When a Ga atom (bonded to 5 O; 3.38 Å from the defect) at an O vacancy holding one H (charge +1; as H on metal; the missing O was bonded to 1 In, 1 Ga and 1 Zn; nearest metals Ga at 1.7 Å, Zn at 2.1 Å, In at 2.3 Å, Zn at 2.8 Å and Zn at 3.0 Å) in amorphous InGaZnO4 is calculated with DFT-r2SCAN (remark: not checked against measurements; a learned potential made the glass; without the cell's charged background, about 0.2 eV higher per unit of positive charge; with the core hole its sign may differ), the initial-state gallium 1s core-electron binding energy minus its mean value in the film without defects is -0.03 eV and the defect-induced initial-state shift in the Ga 1s binding energy of the same atom is 0.06 eV.